Computed values

PtAuBi₂ in P-3m1; r²SCAN+rVV10; volume: 24.1 Å³ per atom
calcium ferrite in Pmmn; r²SCAN+U; nearest neighbours (Fe–O): 1.97 Å; nearest neighbours (Ca–O): 2.30 Å
SrCu2ZnGa in Imm2; r2SCAN; colour CIELAB (L*): 89; colour CIELAB (a*): -1; colour CIELAB (b*): 8; colour CIELAB (C*): 8
K₂EuWO₄(PO₄) in Ibca; r2SCAN; field gradient Vzz (P): 1.58 ×10²¹ V/m²; field gradient's asymmetry (P): 0.02
Ni₂SbSe₃ in R-3m; r²SCAN+rVV10; resistivity times mean free path along worst axis: 25.2 ×10⁻¹⁶ Ω m²
Li₂MgW₂O₈ in P-1; r2SCAN; energy of formation: -2.53 eV per atom
Mg₆CoMnO₈ in P4/mmm; HSE06; calculated band gap: 3.61 eV
PdTeSe in Pmn21; HSE06; calculated band gap with spin-orbit coupling: 0.00 eV